With r²SCAN+D3(BJ), we obtain for ordered Hf$_{0.25}$Zr$_{0.75}$Se$_{2}$ [R$\bar{3}$m] a calculated smallest direct gap of 0.567 eV.
Calculations on ZnBaSi(11$\bar{2}$0) [P6$_{3}$/mmc] (8.6-Å-thick slab) with r2SCAN yield a calculated smallest direct gap of 0.149 eV.
Calculations on Hg$_{2}$MgS$_{3}$(010) [Imm2] (12.3-Å-thick slab) with HISS yield a calculated smallest direct gap of 2.417 eV.
Calculations on the (010) surface of Tl5BiSe4 [C2/m] (6.4 Å film) with HSE06 yield a calculated smallest direct gap of 0.290 eV.
Calculations on BiAs$_{3}$Se$_{6}$(010) [P2$_{1}$/m] (7.7-Å-thick slab) with r2SCAN yield a calculated smallest direct gap of 0.899 eV.
With r2SCAN, we obtain for ordered Ba$_{0.5}$Sr$_{0.5}$Te(110) [P4/mmm] (10.2-Å-thick slab) a calculated smallest direct gap of 2.152 eV.
Calculations on BiSn$_{2}$SbTe$_{5}$(010) [Cm] (9.3-Å-thick slab) with PBEsol (remark: doubtful: the gap is so narrow that the bands may be crossed or inverted) yield a calculated smallest direct gap of 0.176 eV.
With r2SCAN, we obtain for Hg$_{2}$Cd$_{2}$MgSe$_{5}$(100) [I$\bar{4}$m2] (8.6-Å-thick slab) a calculated smallest direct gap of 1.274 eV.
Calculations on AgNa$_{2}$PO$_{4}$(100) [I$\bar{4}$2m] (9.6-Å-thick slab) with HSE06 yield a calculated smallest direct gap of 2.662 eV.
With r²SCAN+D4, we obtain for Bi$_{4}$Ga$_{4}$CdS(010) [R3m] (6.6-Å-thick slab) a calculated smallest direct gap of 0.699 eV.
With HSE06, we obtain for Zn$_{2}$MgSSe$_{2}$(100) [I$\bar{4}$m2] (4.0-Å-thick slab) a calculated smallest direct gap of 3.623 eV.
With GW (G0W0@r²SCAN), we obtain for AlHgSCl(11$\bar{2}$0) [P3m1] (5.4-Å-thick slab) a calculated smallest direct gap of 5.895 eV.
Calculations on AgAsO$_{3}$(110) [C2/m] (16.3-Å-thick slab) with PBEsol yield a calculated smallest direct gap of 0.603 eV.
With HSE06, we obtain for Zn$_{2}$HgCdTe$_{4}$(010) [Cm] (8.8-Å-thick slab) a calculated smallest direct gap of 2.222 eV.
With PBEsol, we obtain for a (11$\bar{2}$0)-oriented surface of thallium(I) hexafluoroarsenate (TlAsF$_{6}$) [R$\bar{3}$] (11.3-Å-thick slab) a calculated smallest direct gap of 4.365 eV.
With PBEsol, we obtain for the (11-20) surface of Cd4SnS4Se [R3m] (3.9 Å film) a calculated smallest direct gap of 2.164 eV.
With HSE06, we obtain for AlCsTe$_{2}$ [I4/mcm] a calculated smallest direct gap of 2.991 eV.
Calculations on Cu$_{2}$CsCl$_{2}$I(100) [P2$_{1}$/m] (7.1-Å-thick slab) with HSE06 yield a calculated smallest direct gap of 3.490 eV.
Calculations on CsNaPtAs2 [Cmcm] with HSE06 yield a calculated smallest direct gap of 1.617 eV.
With sX-LDA, we obtain for InNa$_{4}$Br$_{5}$ [I4/m] a calculated smallest direct gap of 3.008 eV.
With LDA, we obtain for a (100)-oriented surface of rubidium copper trichloride (RbCuCl$_{3}$) [I4/mmm] (13.6-Å-thick slab) a calculated smallest direct gap of 0.227 eV.
Calculations on a thin film exposing the (110) face of CdSiSb$_{2}$ (thickness: approx. 9 Å, indexing: ordered cell, substitution: As for outermost Sb) with SG4 yield a calculated smallest direct gap of 0.501 eV.
With rSCAN, we obtain for In$_{5}$NP$_{3}$As(11$\bar{2}$0) [R3m] (8.1-Å-thick slab) a calculated smallest direct gap of 1.046 eV.
With HSE06, we obtain for Ti$_{2}$HfSiO$_{8}$ [Cmm2] a calculated smallest direct gap of 3.410 eV.